First-principles data

| formula | system | functional | remark | change in adsorption energy relative to the clean surface (positive = weaker binding) [eV] |
|---|---|---|---|---|
| CH3 on NiAl(110) with mixed Al/Ni termination and an iPr-dad precoverage of 1.2 per nm² | 1.64 nm² cell, iPr-dad: 1,4-diisopropyl-1,4-diazabutadiene | r²SCAN+rVV10//rev-vdW-DF2 | the same calculation in rev-vdW-DF2 missed its lab check on clean surfaces; the clean surface's cell may differ in width | 0.02 |
| CHOH adsorbed on the (321) face of molybdenum with an existing adlayer of 1.8 acac/nm² | 1.67 nm² cell, acac: acetylacetonate | rev-vdW-DF2 | this method missed its lab check on clean surfaces; the layer has a lower arrangement that the search missed; the clean surface's cell may differ in width | 0.08 |
| atomic H adsorbed on Si-terminated CoSi2(111) precovered with 3.4 (EtCp) per nm² | supercell area of 1.49 nm² | optB88-vdW//rev-vdW-DF2 | the same calculation in rev-vdW-DF2 missed its lab check on clean surfaces; the layer has a lower arrangement that the search missed; the clean surface's cell may differ in width | -0.15 |
| adsorbed SiH3Cl on the Si-terminated (111) surface of C54-phase TiSi2 at a N(CH3)2 precoverage of 3.7 nm⁻² | supercell area of 1.36 nm² | rev-vdW-DF2 | this method missed its lab check on clean surfaces; an adsorbed state may be short-lived; it may split as it lands; a pose with a barely broken bond is lower | -0.02 |
| atomic H adsorbed on Ni/Si-terminated NiSi(111) precovered with 1.9 Me-amd per nm² | 1.54 nm² cell, Me-amd: N,N'-dimethylacetamidinate | RPBE//rev-vdW-DF2 | the same calculation in rev-vdW-DF2 missed its lab check on clean surfaces; the search may have missed a lower arrangement of the layer; the clean surface's cell may differ in width | 0.08 |
| MoCl4/Si-terminated Mo3Si(110) with an I precoverage of 5.9 nm⁻² | supercell area of 1.35 nm² | optB88-vdW//rev-vdW-DF2 | the same calculation in rev-vdW-DF2 missed its lab check on clean surfaces; it may split as it lands; it binds differently on the clean surface | 2.70 |
| Ru(CH2CHCH2)2(cod) adsorbed on Ru(0001) precovered with 7.5 O per nm² | 1.59 nm² cell, cod: 1,5-cyclooctadiene | optB88-vdW//rev-vdW-DF2 | the same calculation in rev-vdW-DF2 missed its lab check on clean surfaces; it may split as it lands | -0.20 |
| AlH(CH3)2/Al-terminated Al3Ta(110) with an Br precoverage of 7.2 nm⁻² | supercell area of 1.4 nm² | optB88-vdW//rev-vdW-DF2 | the same calculation in rev-vdW-DF2 missed its lab check on clean surfaces; the surface itself rearranges; the layer rearranges into a lower form than its reference; may include a further rebuilding of the surface; it binds differently on the clean surface | 0.45 |
| Ir(CH2CHCHCH2)Cp adsorbed on Ir(111) precovered with 1.9 (Cp) per nm² | supercell area of 1.61 nm² | r²SCAN+rVV10//rev-vdW-DF2 | the same calculation in rev-vdW-DF2 missed its lab check on clean surfaces; the layer has a lower arrangement that the search missed; it binds differently on the clean surface | 0.23 |
| Co(acac)2 adsorbed on Co/Si-terminated CoSi(100) precovered with 5.1 CH3 per nm² | 1.56 nm² cell, acac: acetylacetonate | optB88-vdW//rev-vdW-DF2 | the same calculation in rev-vdW-DF2 missed its lab check on clean surfaces; it binds differently on the clean surface | 2.03 |
| MoOCl4 adsorbed on Si-terminated tetragonal MoSi2(112) precovered with 16.9 Si per nm² | 1.24 nm² cell | optB88-vdW//rev-vdW-DF2 | the same calculation in rev-vdW-DF2 missed its lab check on clean surfaces; the surface itself rearranges; the layer rearranges into a lower form than its reference; it may split as it lands; the layer has a lower arrangement that the search missed | 0.02 |
| TiF4/Al-terminated Al3Ti(110) with an H precoverage of 17.1 nm⁻² | supercell area of 1.4 nm² | r²SCAN+rVV10//rev-vdW-DF2 | the same calculation in rev-vdW-DF2 missed its lab check on clean surfaces; the search may have missed a lower arrangement of the layer; it binds differently on the clean surface | 1.50 |